Computed values

Q: What does HSE06 give for Hf2GeN [P63/mmc] (-1.2% biaxial strain in the (0001) plane)?
A: The cell volume per atom is 15 Å³/atom.

Task: estimate the LDA result for trigonal PdAuIn2 [P-3m1].
Answer: cell volume per atom 20 Å³/atom